Computed values

[DFT (r2SCAN)] orthorhombic ordered Cd0.25Mg0.75S0.5Te0.5 (Cmm2, No. 35): crystal density = 3.711 g/cm^3, average nearest-neighbor distance ⟨d_NN⟩ = 2.573 Å, lattice parameter along the a axis = 8.630 Å, unit-cell edge length b = 8.661 Å, cell length c = 6.043 Å, ⟨d⟩ from the Mg site to its 4 NNs = 2.624 Å